Compound; Symmetry; Case; Theory; Remark; Result
In4Ag5Au3; P3m1; -; HSE; -; density of states N(E) averaged over approximately EF ± 0.4 eV 0.253 states/eV per atom
Pt2CoZr; I4/mmm; V_Zr (q = 0), relative to the pure elements, supercell of 36 atoms; GGA-PBEsol; -; formation energy E_f 5.1 eV
Pt6MnMg5; Immm; (001) slab, d_slab = 12.4 Å; HSE; -; max. atomic spin moment ms 4.356 Bohr magnetons
CaRhBi2; P4/nmm; (100) surface, 9.0 Å film; LDA; -; work function φ 4.0 eV
BaVAsO6; P312; (11-20) surface, 5.0 Å film; PBEsol+DMFT; -; "largest paramagnetic-state d-shell local moment at long times 0.000 Bohr magnetons; maximum equal-time d-shell moment 1.482 Bohr magnetons"
Sn5Cu2AgAu4; P3m1; V_Au (q = 0) (site 4 of 4), relative to the pure elements, supercell of 36 atoms; optPBE-vdW; doubtful: it includes the strain energy of another functional's geometry; formation energy E_f 0.4 eV
CuAuMg4; I422; V_Au (q = 0), relative to the pure elements, supercell of 48 atoms; LDA; doubtful: it includes the strain energy of another functional's geometry; formation energy E_f 2.3 eV
CdKN3O6; R3; O_i (q = 0), relative to the pure elements, supercell of 33 atoms; LDA; doubtful: it includes the strain energy of another functional's geometry; formation energy E_f -1.0 eV
stetindite (cerium(IV) silicate); -; (110) slab, d_slab = 4.9 Å; HSEsol; -; theoretical smallest direct gap 3.402 eV
TaW5Mo4; P4/mmm; -; EAM (force field); -; "Hill shear modulus 130.7 GPa; Hill Young's modulus EH 339.9 GPa; elastic stiffness coefficient c11 458.4 GPa; elastic stiffness coefficient c12 196.8 GPa; elastic stiffness coefficient c13 196.7 GPa; elastic stiffness coefficient c33 458.1 GPa"
D019 Ir3W; -; Au_Ir, 1 of 18 replaced; HSE; -; density of states N(E) averaged over approximately EF ± 0.4 eV 0.451 states/eV per atom
ZnPdMgSr; R3m; V_Mg (q = 0), relative to the pure elements, supercell of 32 atoms; GGA-PBEsol; -; formation energy E_f 1.2 eV
NbWAl6; C2/m; neutral Al vacancy (next to 8 Al, 2 Nb and 2 W), 24-atom cell; optB88-vdW; -; density of states N(E) averaged over approximately EF ± 0.4 eV 0.199 states/eV per atom
AgPd8Fe2; -; (100) film, about 13 Å thick, orientation given in the ordered crystal's axes, with manganese in place of the outermost iron; r²SCAN; -; "density of states N(E) averaged over approximately EF ± 0.2 eV 0.622 states/eV per atom; spin polarisation in the vicinity of the Fermi level -24.35 %; max. atomic spin moment ms 4.396 Bohr magnetons"
SnFe2Ta; Fm-3m; Sn_Ta (q = 0), relative to the pure elements, supercell of 32 atoms; MS1; "not the ground state; doubtful: it includes the strain energy of another functional's geometry"; formation energy E_f 1.1 eV
CrNaK2F6; Fm-3m; (110) slab, d_slab = 11.7 Å; r2SCAN+rVV10; -; electron affinity 2.2 eV